Computed values

AlB2N3 (space group Cc) by DFT (LDA) → volume 8.7 Å³ per atom
ScCu2GaO4 (space group P-3m1), at p = 12 GPa by DFT-PBEsol (remark: doubtful) → hole conductivity effective mass (directional harmonic mean) 0.887 m_e
Sn2Pb4C3Ge3 (space group P3m1) by r2SCAN+rVV10 → calculated energy band gap 0.00 eV
titanium ditelluride, nanosheet by DFT-PBE → formation energy -0.69 eV/atom
GeSiO4 (space group C2), -4.5% uniaxial strain along [001] by DFT-PBE → calculated energy band gap 4.31 eV
PdNiSi (space group F-43m) by DFT (LDA) → near-Fermi-level density of states (DOS, window half-width ≈ 0.2 eV) 0.608 states/eV per atom, ⟨vF⟩ 6.674 10⁵ m/s
MnNiBAs (space group Pm), at 6 GPa by DFT-PBEsol → near-Fermi-level density of states (DOS, window half-width ≈ 0.2 eV) 0.487 states/eV per atom, spin polarization around the Fermi energy 11.58 %, maximum site-projected spin moment 1.757 μB
OsO3 (space group Pm-3m) by DFT-PBE → B0 232 GPa
rock salt titanium carbide (space group Fm-3m), (001) in-plane biaxial strain of +0.75% by GFN1-xTB (tight binding) → frequency of the lowest Γ-point optical mode (negative values denote imaginary frequencies) 355.8 cm-1
IrPdNi2Si4 (space group Pm), (010) in-plane biaxial strain of -2% by DFT-PBEsol → a-axis length 5.152 angstrom, unit cell dimension b 3.493 angstrom, c-axis lattice parameter 5.779 angstrom, ρ_calc 8.435 g cm⁻³, mean NN distance 2.320 angstrom, shortest bond length from Ni to its first coordination sphere 2.265 angstrom
Ti4Cr4CN7 (space group Amm2) by BLYP (remark: doubtful: it includes the strain energy of another functional's geometry) → formation energy -0.94 eV/atom
Pb3ZrTi2O9 (space group P4/mmm) by DFT-HSE06 (remark: doubtful: the step to a band edge, which was taken from another method's bands, may not hold here) → calculated energy band gap 2.99 eV
B2 TiCo (space group Pm-3m) by CHGNet 0.3.0 (machine-learned potential) → volume 13.3 Å³ per atom
Ga4PAs2Sb (space group Pmm2) by DFT-HSE06 → calculated minimum vertical band gap 1.016 eV
ordered In0.75Al0.25N (space group C2/m) by GLLB-SC → electron band mass 0.14 m_e
PtNi4 (space group R-3m), (0001) in-plane biaxial strain of +1% by DFT-PBE → a-axis length 2.640 angstrom, c-axis lattice parameter 30.63 angstrom, ρ_calc 11.58 g cm⁻³, mean NN distance 2.502 angstrom, shortest bond length from Pt to its first coordination sphere 2.640 angstrom, first-shell Pt bond distance (max.) 2.663 angstrom